DFT results

formula & system & method & remark & result \\
\hline
surface reaction SiHBr$_3$_ads → SiBr$_3$_ads + H_ads on single-crystal Mo(110) & - & harmonic transition-state theory on rev-vdW-DF2 & this method missed its lab check on barriers; it probably has a faster way to split; the saddle is mainly another motion than the bond's breaking; further bonds break past the saddle & log10(k$_1$/s⁻¹), forward step, T = 200 °C 9.6; log10(k$_1$/s⁻¹), forward step, T = 300 °C 10.0; log10(k$_1$/s⁻¹), forward step, T = 400 °C 10.3; log10(k$_{rev}$/s⁻¹) at 300 °C, per site at unit coverages -2.3; log10 of the reactive uptake coefficient per gas-surface collision at T = 300 °C 0.0 \\
the reaction Ru(CO)4* → Ru(CO)3* + CO* on Ru(0001) precovered with 3.9 H per nm² & 1.02 nm² cell & harmonic transition-state theory on r²SCAN+rVV10//rev-vdW-DF2 & the same calculation in rev-vdW-DF2 missed its lab check on clean surfaces' barriers; a ligand is bound by another atom than usual; an adsorbed state may be short-lived; the search may have missed a lower arrangement of the layer; an earlier saddle may be higher; may be too fast, as any rise to the separated fragments isn't counted & log10(k$_1$/s⁻¹), forward step, T = 200 °C 9.3; log10(k$_1$/s⁻¹), forward step, T = 300 °C 10.1; log10(k$_1$/s⁻¹), forward step, T = 400 °C 10.6 \\